DFT-r2SCAN predicts that a (100) slab of AlB₂As₃ (space group I4̄m2, No. 119) (thickness t = 8.9 Å) has an average nearest-neighbor distance of 2.134 Å, a slab thickness between the outermost nuclei of 7.819 Å and a minimum distance between any two atoms of 2.005 Å.
DFT-r2SCAN predicts that a (101̄0) slab of GaZn₂Au₂Sc (space group P3̄m1, No. 164) (thickness t = 11.6 Å) has an average nearest-neighbor distance of 2.645 Å, a slab thickness between the outermost nuclei of 10.34 Å and a minimum distance between any two atoms of 2.561 Å.
DFT-r2SCAN gives a (100) slab of CoHfGe (space group Pnma, No. 62) (thickness t = 12.8 Å) an average nearest-neighbor distance of 2.440 Å, a slab thickness between the outermost nuclei of 12.63 Å and a minimum distance between any two atoms of 2.262 Å.
DFT-r2SCAN predicts that the (100) surface of ScTaCo2Bi2 (space group Pmn21) (4.3 Å film) has an average nearest-neighbor distance of 2.405 Å, a slab thickness between the outermost nuclei of 2.857 Å and a minimum distance between any two atoms of 2.251 Å.
DFT-r2SCAN gives a (001) slab of Ga₂CdGeO₆ (space group C2/c, No. 15) (thickness t = 7.9 Å) an average nearest-neighbor distance of 1.861 Å, a slab thickness between the outermost nuclei of 7.149 Å and a minimum distance between any two atoms of 1.741 Å.
DFT-HSE06 predicts that the (100) surface of CaO2 (space group Pna21) (3.5 Å film) has an average nearest-neighbor distance of 1.731 Å, a slab thickness between the outermost nuclei of 1.894 Å and a minimum distance between any two atoms of 1.470 Å.
DFT-r2SCAN predicts that a (112̄0) slab of NbAlCN (space group P3m1, No. 156) (thickness t = 9.7 Å) has an average nearest-neighbor distance of 1.934 Å, a slab thickness between the outermost nuclei of 8.342 Å and a minimum distance between any two atoms of 1.824 Å.
DFT-r2SCAN gives a (112̄0) slab of SnCd₂S₂Se (space group P3m1, No. 156) (thickness t = 9.9 Å) an average nearest-neighbor distance of 2.590 Å, a slab thickness between the outermost nuclei of 8.838 Å and a minimum distance between any two atoms of 2.498 Å.
DFT-r2SCAN predicts that a (110) slab of BiFr₃ (space group Fm3̄m, No. 225) (thickness t = 9.9 Å) has an average nearest-neighbor distance of 4.015 Å, a slab thickness between the outermost nuclei of 7.780 Å and a minimum distance between any two atoms of 3.937 Å.
DFT-PBEsol predicts that a (101) slab of Ru₂LaP₂ (space group I4/mmm, No. 139) (thickness t = 7.5 Å) has an average nearest-neighbor distance of 2.447 Å, a slab thickness between the outermost nuclei of 6.402 Å and a minimum distance between any two atoms of 2.255 Å.
DFT-r2SCAN predicts that the (10-10) surface of wurtzite CdTe (space group P63mc) (7.9 Å film) has an average nearest-neighbor distance of 2.769 Å, a slab thickness between the outermost nuclei of 5.913 Å and a minimum distance between any two atoms of 2.724 Å.
DFT-HSE06 gives a (112̄0) slab of LuNaPo₂ (space group R3̄m, No. 166) (thickness t = 6.6 Å) an average nearest-neighbor distance of 3.068 Å, a slab thickness between the outermost nuclei of 4.814 Å and a minimum distance between any two atoms of 2.958 Å.
r2SCAN+D3(BJ) predicts that an atomically thin sheet of zirconium tritelluride (space group P2₁/m, No. 11) (1L) has an average nearest-neighbor distance of 2.882 Å, a distance between the outermost atomic planes of 6.755 Å, a length of lattice vector a of 3.942 Å and a cell parameter along the b axis of 5.936 Å.
DFT-PBEsol predicts that a (110) slab of Zn₃CoTi₄ (space group P4/mmm, No. 123) (thickness t = 10.7 Å) has an average nearest-neighbor distance of 2.583 Å, a slab thickness between the outermost nuclei of 8.710 Å and a minimum distance between any two atoms of 2.359 Å.
DFT-r2SCAN predicts that the (100) surface of Sc5GeTe4 (space group I4/m) (9.1 Å film) has an average nearest-neighbor distance of 2.746 Å, a slab thickness between the outermost nuclei of 8.699 Å and a minimum distance between any two atoms of 2.600 Å.
DFT-r2SCAN gives a (101̄1) slab of CuAg₆ (space group R3̄, No. 148) (thickness t = 14.2 Å) an average nearest-neighbor distance of 2.767 Å, a slab thickness between the outermost nuclei of 13.34 Å and a minimum distance between any two atoms of 2.690 Å.
DFT-r2SCAN predicts that a (112̄0) slab of Ni₄PdCo₂ (space group R3̄m, No. 166) (thickness t = 6.3 Å) has an average nearest-neighbor distance of 2.383 Å, a slab thickness between the outermost nuclei of 5.640 Å and a minimum distance between any two atoms of 2.330 Å.
DFT-r2SCAN predicts that a (100) slab of Co₂CaSi₂N (space group I4/mmm, No. 139) (thickness t = 3.7 Å) has an average nearest-neighbor distance of 2.002 Å, a slab thickness between the outermost nuclei of 2.465 Å and a minimum distance between any two atoms of 1.704 Å.
DFT-r2SCAN predicts that a (100) slab of In₆Pd₄Sr (space group I4̄2m, No. 121) (thickness t = 10.5 Å) has an average nearest-neighbor distance of 2.732 Å, a slab thickness between the outermost nuclei of 9.341 Å and a minimum distance between any two atoms of 2.611 Å.
DFT-r2SCAN predicts that a (100) slab of CsO₂Cl (space group Cmcm, No. 63) (thickness t = 12.9 Å) has an average nearest-neighbor distance of 1.946 Å, a slab thickness between the outermost nuclei of 12.18 Å and a minimum distance between any two atoms of 1.558 Å.
DFT-r2SCAN predicts that the (110) surface of Hf2Zr3N5 (space group I4/mmm) (9.1 Å film) has an average nearest-neighbor distance of 2.189 Å, a slab thickness between the outermost nuclei of 7.023 Å and a minimum distance between any two atoms of 2.080 Å.
DFT-PBEsol gives the (001) surface of PuSi (space group Pnma) (5.6 Å film) an average nearest-neighbor distance of 2.643 Å, a slab thickness between the outermost nuclei of 3.927 Å and a minimum distance between any two atoms of 2.393 Å.
DFT-r2SCAN gives the (010) surface of Ba2SrPd (space group Immm) (9.1 Å film) an average nearest-neighbor distance of 3.071 Å, a slab thickness between the outermost nuclei of 6.304 Å and a minimum distance between any two atoms of 3.008 Å.
DFT-r2SCAN gives the (10-11) surface of CaZn2Sb2 (space group P-3m1) (6.8 Å film) an average nearest-neighbor distance of 2.726 Å, a slab thickness between the outermost nuclei of 4.176 Å and a minimum distance between any two atoms of 2.579 Å.